Simulation summary

OH-terminated SiO2(101) (α-cristobalite, single silanols, 4.9 OH nm⁻²), etch step (*O)SiF3 + HF(g) + MeOH(g) → *OH + CH3OH(g) + SiF4(g) (HF breaking the last Si-O back bond, with MeOH as the proton's relay; once the site has reacted with 2 HF), cell area 1.63 nm²
functional: HSE06-D3(BJ)//r²SCAN+rVV10 with a CCSD(T) cluster correction
remark: not checked against measurements
coadsorption energy E_coads of both reactant molecules (negative = bound): -1.12 eV
energy of the separated products relative to the separated reactants: -0.01 eV
reaction energy from separated reactants to adsorbed products: -1.08 eV
E(both gaseous products desorbed) − E(both adsorbed): 1.07 eV